niobium nitride [Fm-3m], (110) biaxial tension, equal in-plane strains, zero out-of-plane normal stress
functional: DFT-PBEsol
remark: in r2SCAN the structure is unstable, or nearly so, even before it's strained
average biaxial true stress at 0.8% equibiaxial strain: 4.00 GPa
average biaxial true stress at 2% equibiaxial strain: 9.99 GPa
average biaxial true stress at 4% equibiaxial strain: 18.6 GPa
average biaxial true stress at 6% equibiaxial strain: 24.9 GPa
average biaxial true stress at 8% equibiaxial strain: 29.0 GPa
average biaxial true stress at 10% equibiaxial strain: 31.4 GPa